DFT results

hexagonal Al$_5$InSr$_5$ [P$\bar{6}$m2, No. 187]
functional: r2SCAN
bulk resistivity times mean free path along the axis where the product is largest: 33.5 ×10⁻¹⁶ Ω m²

orthorhombic GaMg$_2$Ge [Amm2, No. 38]
functional: r2SCAN
bulk resistivity times mean free path along the axis where the product is largest: 31.0 ×10⁻¹⁶ Ω m²